Rb2LiLuCl6 [Fm-3m], O substituting for Cl, 1 in 24 | r2SCAN | a-axis lattice constant 10.21 Å | doped-site bond distance d$_{avg}$, averaged over the 2 nearest neighbours 2.067 Å | relative change in mean atomic volume -1.117 %
Mg6Ga5N [R-3c], Al substituting for Ga (10-fold site), 1 in 10 | SOGGA (remark: doubtful: it includes the strain energy of another functional's geometry) | substitution energy 0.5 eV